First-principles data

Task: estimate the hybrid DFT (HSE06) result for rhombohedral KBa2Ni2F9 (No. 160).
Answer: theoretical direct band gap 6.40 eV

Q: What does DFT (r2SCAN) give for tetragonal Hf2ZrRu5B2 (No. 127)?
A: The ρ × λ (worst axis) is 18.7 ×10⁻¹⁶ Ω m².

Task: estimate the r2SCAN+rVV10 result for Tl2TiCl4F2 (C2/m).
Answer: electron DOS effective mass 3.4 m_e, conduction band effective density of states Nc at 300 K 1.6e+20 per cm³, energy difference between the first and second conduction bands 0.68 eV, effective mass of holes 1.5 m_e, valence band DOS mass 3.9 m_e and effective density of states in the valence band at 300 K 1.9e+20 per cm³

Task: estimate the r2SCAN shifted to the HSE06 gap result for tetragonal BaAgF4 (No. 140).
Answer: ordinary refractive index at 589 nm 1.60 and nc(589 nm) 1.68

Task: estimate the DFT (r2SCAN) result for monoclinic Mg2Ag4ZnGa2 (No. 12).
Answer: magnitude of the Zn quadrupole coupling constant 12.0 MHz, highest ν_NQR(Zn) 3.60 MHz, EFG tensor eigenvalue Vzz for Ga -5.60 ×10²¹ V/m², ηQ(Ga) 0.28, magnitude of the Ga quadrupole coupling constant 23.2 MHz and highest ν_NQR(Ga) 11.7 MHz

Task: estimate the DFT (r2SCAN) result for orthorhombic NbS (No. 62).
Answer: shear elastic modulus 79.1 GPa, tensile modulus 197 GPa, Poisson ratio (ν) 0.25, density 6.47 g/cm3, bulk modulus 129 GPa and A^U 1.0

Q: What does DFT (r2SCAN) give for YNiRuGa2 (I-4m2)?
A: The real part ε1 of the complex permittivity for 633 nm light is -5.2 and the dielectric loss factor ε″ at 633 nm wavelength is 18.

Task: estimate the DFT (r2SCAN) result for tetragonal ZrMnGa5 (No. 123).
Answer: ρ × λ (worst axis) 32.2 ×10⁻¹⁶ Ω m²

Q: What does DFT (r2SCAN) give for orthorhombic TaNiAl (No. 74)?
A: The lightness (L*) is 78, the a* (CIELAB colour) is 1, the b* value is 5 and the chroma C* is 5.

Q: What does DFT (r2SCAN) give for tetragonal Y3MgRu2 (No. 123)?
A: The ρ × λ (worst axis) is 14.9 ×10⁻¹⁶ Ω m².

Q: What does r2SCAN+U give for triclinic MnSc2VO6 (No. 1)?
A: The largest on-site spin moment (sphere-integrated) is 4.06 μ_B.

Task: estimate the DFT (r2SCAN) result for hexagonal ScS (No. 194).
Answer: ρ × λ (worst axis) 46.4 ×10⁻¹⁶ Ω m²